First-principles data

According to GAM, the (110) surface plane of V3Ir (Fm-3m, cubic) (10.5 Å film) (remark: doubtful: it includes the strain energy of another functional's geometry) has an E_surf of 3.2 J m⁻².